r²SCAN+SOC run on BaAu₃Si (R3m) finished: calculated band gap = 0.00 eV
PET-OMAD-S (machine-learned potential) run on K4TeSe (P4/mmm), on the lattice of Rb4TeSe finished: lowest optical phonon at the zone centre (negative if imaginary) = 55.42 cm⁻¹